Simulation summary

Calculations on H at the Σ13(510)[001] symmetric tilt GB in bcc W (interstitial, 3.91 solute atoms/nm²) with r²SCAN + Landauer transport (remark: this method missed its lab check on pure metals' clean boundaries; may not be converged) yield a solute-induced increase in specific grain boundary resistance of -0.088 fΩ m², a RA product of 0.701 fΩ m², a ⟨R⟩, average electron reflection probability of 38.1 % and an area-normalized Landauer conductance of 0.5442 ×10¹⁵ S/m².
Calculations on C_i at the asymmetric Σ27 GB of fcc Ir, (1 -4 1)/(-11 -4 5), θ = 35.4° (site ranked 47 of 148 by stability with a machine-learned interatomic potential (1 = most stable), 1.06 solute atoms/nm²) with PBEsol + SOC + Landauer transport (remark: the same calculation in r2SCAN missed its lab check on pure metals' clean boundaries) yield a solute-induced increase in specific grain boundary resistance of 0.059 fΩ m², a RA product of 0.708 fΩ m², a 1 − T̄ for electrons incident from the (1 -4 1) grain (T̄ = mean transmission probability) of 57.9 %, a 1 − T̄ for electrons incident from the (-11 -4 5) grain (T̄ = mean transmission probability) of 57.6 % and an area-normalized Landauer conductance of 0.8161 ×10¹⁵ S/m².
With r²SCAN + Landauer transport, we obtain for Ti at the Σ19 (331)[1-10] symmetric tilt grain boundary in fcc Cu (taking the place of copper atoms, 3.59 solute atoms per square nanometre) (remark: this method missed its lab check on pure metals' clean boundaries; may not be converged) a solute-induced increase in specific grain boundary resistance of 0.279 fΩ m², a RA product of 0.533 fΩ m², a ⟨R⟩, average electron reflection probability of 38.2 % and an area-normalized Landauer conductance of 0.7155 ×10¹⁵ S/m².
Calculations on Ni_Al at the Σ7 (321)[-111] STGB in CsCl-type RuAl (solute coverage of 1.0 nm⁻²) with r²SCAN + Landauer transport (remark: this method missed its lab check on pure metals' clean boundaries; may not be converged) yield a solute-induced increase in specific grain boundary resistance of 0.040 fΩ m², a RA product of 1.16 fΩ m², a ⟨R⟩, average electron reflection probability of 61.4 % and an area-normalized Landauer conductance of 0.5282 ×10¹⁵ S/m².